At the optB88-vdW//r²SCAN+rVV10 level, Mo(C6H6)2 adsorbed on a full inhibitor layer of acetylacetone (enol) (bound by Hacac → C5H7O2* + ½ H2; 2.7 per nm²), less one molecule per cell, on bare W(110) (1.48 nm² cell) (remark: not checked against measurements; a structure isn't fully relaxed) shows a molecular adsorption energy (negative if bound) of -1.36 eV.